LDA (VWN) gives 1T-NbTe$_{2}$ a DOS within ~0.2 eV of E$_{F}$ of 0.731 states/eV per atom and a mean magnitude of the group velocity on the Fermi surface of 4.044 10⁵ m/s.
LDA (VWN) predicts that Mg$_{3}$Pt$_{3}$Ge (No. 166) has a DOS within ~0.2 eV of E$_{F}$ of 0.411 states/eV per atom.